formula; symmetry; system; method; remark; result
MoSi2; I4/mmm; dissolved Sb, rich limits set by the pure elements or spontaneous vacancies, ignoring other compounds; optB86b-vdW on r²SCAN geometries; "the same calculation in r2SCAN missed its lab check; may not be converged with the cell's size; this route is in doubt"; "equilibrium activation energy of diffusion by Si vacancies, from its most stable site (Mo-rich) 1.57 eV; equilibrium activation energy of diffusion by Si vacancies, from its most stable site (Si-rich) 2.26 eV"
NiSi2 (nickel disilicide); Fm-3m, no. 225; Rh impurity, rich limits from the elemental reference phases or the onset of spontaneous vacancy formation, neglecting secondary compound phases; optB86b-vdW on r²SCAN geometries; "the same calculation in r2SCAN missed its lab check; may not be converged with the cell's size; this route is in doubt"; "equilibrium activation energy of diffusion by Si vacancies, from its most stable site (Ni-rich) 1.79 eV; equilibrium activation energy of diffusion by Si vacancies, from its most stable site (Si-rich) 2.93 eV"